Within rev-vdW-DF2, PH$_2$ on Ni/Si-terminated NiSi(111) is found to have a shortest bond from adsorbate P to surface Si of 2.24 Å, a shortest bond from adsorbate P to surface Ni of 2.27 Å and a P-H bond length within the adsorbate of 1.42 Å.